{"formula": "face-centered cubic rhenium", "xc": "DFT (PBE)", "density of states within about 0.2 eV of the Fermi energy [states/eV per atom]": 0.870, "⟨vF⟩ [10⁵ m/s]": 7.164, "G_VRH [GPa]": 179.3, "E_VRH [GPa]": 463.5, "elastic constant C11 [GPa]": 558.1, "elastic constant C12 [GPa]": 278.7, "measured": "Re (hcp, P63/mmc): Young's modulus 462 GPa; Re (hexagonal, P63/mmc): shear modulus 178 GPa"}
{"formula": "ordered Nb0.5Ta0.5", "sg": "P4/mmm", "xc": "DFT (PBEsol)", "density of states within about 0.2 eV of the Fermi energy [states/eV per atom]": 1.201}
{"formula": "C15 ScAl2", "sg": "Fd-3m", "xc": "vdW-DF-C09", "density of states within about 0.2 eV of the Fermi energy [states/eV per atom]": 0.609}
{"formula": "MnFeSb", "sg": "P-62m", "xc": "DFT (PBEsol)", "density of states within about 0.2 eV of the Fermi energy [states/eV per atom]": 0.657, "spin polarization around the Fermi energy [%]": -42.97, "maximum local spin moment [Bohr magnetons]": 3.057}
{"formula": "ordered Sn0.5Si2Ge1.5C", "sg": "Cm", "case": "+2% (001) biaxial strain", "xc": "DFT (r2SCAN)", "density of states within about 0.2 eV of the Fermi energy [states/eV per atom]": 0.033, "elastic strain energy [meV atom⁻¹]": 9.455, "avg. in-plane stress (+ = tension) [GPa]": 4.208}
{"formula": "BaAl2NbO6", "sg": "R32", "xc": "RPBE", "density of states within about 0.2 eV of the Fermi energy [states/eV per atom]": 0.526}
{"formula": "In2BAs3", "sg": "P3m1", "xc": "PBE+SOC", "density of states within about 0.2 eV of the Fermi energy [states/eV per atom]": 0.064}
{"formula": "TaCu", "sg": "R-3m", "xc": "DFT (r2SCAN)", "density of states within about 0.2 eV of the Fermi energy [states/eV per atom]": 0.711, "⟨vF⟩ [10⁵ m/s]": 5.613}
{"formula": "HfTiVN3", "sg": "P3m1", "case": "at the lattice parameters of HfTiNbN3", "xc": "DFT (r2SCAN)", "density of states within about 0.2 eV of the Fermi energy [states/eV per atom]": 0.531}
{"formula": "InAl2BSb4", "sg": "P3m1", "xc": "WC", "density of states within about 0.2 eV of the Fermi energy [states/eV per atom]": 0.083}
{"formula": "CuPt-ordered In0.5Ga0.5Sb", "xc": "RPBE", "remark": "doubtful", "density of states within about 0.2 eV of the Fermi energy [states/eV per atom]": 0.013}
{"formula": "Ta2NbSi6", "sg": "C222", "case": "-0.8% (100) biaxial strain", "xc": "DFT (PBE)", "density of states within about 0.2 eV of the Fermi energy [states/eV per atom]": 0.362, "elastic strain energy [meV atom⁻¹]": 2.887, "avg. in-plane stress (+ = tension) [GPa]": -3.850}